formula	space group	system	theory	remark	result
strontium zinc fluoride (SrZnF4)	C2/c, no. 15	substitutional Lu impurity at the Sr site, 1 out of 4	r²SCAN	-	cell spin magnetic moment 1 Bohr magnetons; maximum local spin moment 0.415 Bohr magnetons
intermetallic ScZr2In3	Cmmm, no. 65	substitutional Ti impurity at the Sc site, 1 out of 6	HSE06	doubtful	cell spin magnetic moment 4.879 Bohr magnetons
Rb2ZrCl4Br2	I4/m	In substituting for Zr, 1 in 4	LDA	doubtful	cell spin magnetic moment 0.429 Bohr magnetons; maximum local spin moment 0.073 Bohr magnetons
sodium lithium iridium chloride (Na2LiIrCl6)	R3, no. 146	neutral Cu interstitial, cell size N_atoms = 40	PBEsol	-	cell spin magnetic moment 1 Bohr magnetons; maximum local spin moment 0.148 Bohr magnetons